DFT results

r2SCAN run on TiSn2O4 in P4_2/mbc finished: mean electron effective mass = 2.00 electron masses
r2SCAN run on CeHgF6 in Fm-3m finished: energy above hull = 81 meV/atom, cohesive energy = 4.24 eV/atom, density = 4.29 g/cm³, formation energy with spin-orbit coupling = -3.017 eV/atom
r2SCAN run on PdAu6Zn5 in Cmmm finished: elastic constant (C11) = 179 GPa, elastic constant (C12) = 96.2 GPa, elastic constant (C13) = 135 GPa, elastic constant (C22) = 158 GPa, elastic constant (C23) = 120 GPa, elastic constant (C33) = 136 GPa
HSE06 run on AgInGeS4 in I-4 finished: computed band gap = 2.8 eV
r2SCAN run on MgZr2Ir5B2 in P4/mbm finished: nearest neighbours (Ir–B) = 2.21 Å, nearest neighbours (Zr–B) = 2.67 Å, nearest neighbours (Mg–Ir) = 2.69 Å
r2SCAN run on LiReF6 in R-3 finished: energy above hull = 0.0 meV/atom, cohesive energy = 4.40 eV/atom, density = 5.05 g/cm³, formation energy with spin-orbit coupling = -2.593 eV/atom
r2SCAN+rVV10 run on Cs2Gd2Se3S in P3m1 finished: mean Bader charge (Cs) = 0.77 e, mean Bader charge (Gd) = 1.89 e, mean Bader charge (Se) = -1.32 e, mean Bader charge (S) = -1.38 e
r2SCAN run on Ta4InC2As in P-6m2 finished: unscreened plasma energy of free electrons = 4.52 eV, least unscreened plasma energy over polarisations = 2.73 eV, lowest plasmon = 21.00 eV, sunlight absorbed by an opaque piece = 45 %, daylight through a 10 nm film = 24 %, width of hyperbolic range = 0.00 eV
r2SCAN+rVV10 run on KHgTlTe in F-43m finished: energy above hull = 33 meV/atom, cohesive energy = 2.19 eV/atom, density = 7.27 g/cm³, formation energy with spin-orbit coupling = -0.521 eV/atom
r2SCAN run on CoPt in Pmma finished: interband ε2 (0.5 eV) = 38, interband ε2 (0.75 eV) = 30, interband ε2 (1 eV) = 33, interband ε2 (1.25 eV) = 40, interband ε2 (1.5 eV) = 39, interband ε2 (2 eV) = 31
r2SCAN run on TeOF2 in P2_1 finished: elastic constant (C44) = 21.4 GPa, elastic constant (C55) = 8.8 GPa, elastic constant (C66) = 36.9 GPa, elastic constant (C15) = 3.6 GPa, elastic constant (C25) = -2.8 GPa, elastic constant (C35) = 6.7 GPa
r2SCAN run on La3Pt4Ga2 in C2/m finished: field gradient Vzz (Ga) = 7.97 ×10²¹ V/m², field gradient's asymmetry (Ga) = 0.13, quadrupole coupling size (Ga) = 33.0 MHz, highest NQR line (Ga) = 16.5 MHz
HSE06 run on TlCu2O4 in C2/c finished: computed least direct gap = 1.78 eV, computed band gap with spin-orbit coupling = 1.59 eV
r2SCAN run on MgPdIn2 in Cmcm (remark: metallic, and in good metals electrons carry most of the heat) finished: bulk over shear modulus = 2.71, longitudinal sound speed = 3.77 km/s, transverse sound speed = 1.88 km/s, mean sound speed = 2.11 km/s, Debye temperature = 230 K, minimum lattice thermal conductivity = 0.56 W/(m K)
r2SCAN run on LiPdPtGa in I-4m2 finished: electrons per atom (filled shells, Ga 4p) = 2.3, band centre from the Fermi level (filled shells, Ga 4p) = -3.96 eV
r2SCAN+rVV10 run on C11H10BF2IN2 in P-1 finished: volume = 10 Å³ per atom
r2SCAN+rVV10 run on SrY5Te6 in C2/m finished: interband ε2 (3 eV) = 1.6, interband ε2 (5 eV) = 8.5
r2SCAN run on HfZr3As2P2 in P3m1 finished: interband ε2 (3 eV) = 11, interband ε2 (5 eV) = 9.3
r2SCAN+rVV10 run on C3H4Cl2N4O4 in Cc finished: mean Bader charge (C) = 0.72 e, mean Bader charge (H) = 0.17 e, mean Bader charge (O) = -0.43 e, mean Bader charge (N) = -0.27 e, mean Bader charge (Cl) = -0.02 e
r2SCAN run on Y2AgIn8 in P4/mmm finished: electrons per atom (filled shells, Y 4d) = 2.3, band centre from the Fermi level (filled shells, Y 4d) = -2.35 eV, electrons per atom (filled shells, Ag 4d) = 9.7, band centre from the Fermi level (filled shells, Ag 4d) = -5.89 eV, electrons per atom (filled shells, In 5s) = 1.2, band centre from the Fermi level (filled shells, In 5s) = -5.61 eV
r2SCAN run on RbK2HgF6 in P2_1/c finished: electrons per atom (filled shells, F 2p) = 5.7, band centre from the valence band top (filled shells, F 2p) = -2.09 eV
r2SCAN run on CrFe5Ir6 in Immm finished: states at Fermi level with spin-orbit coupling = 0.46 per eV per atom, cohesive energy with spin-orbit coupling = 5.58 eV/atom
r2SCAN run on In4GaSn in C2/m finished: states at Fermi level with spin-orbit coupling = 0.42 per eV per atom
r2SCAN run on La2MnCo3As4 in P-4m2 finished: elastic constant (C11) = 188 GPa, elastic constant (C12) = 51.2 GPa, elastic constant (C13) = 63.6 GPa, elastic constant (C33) = 164 GPa, elastic constant (C44) = 69.7 GPa, elastic constant (C66) = 49.6 GPa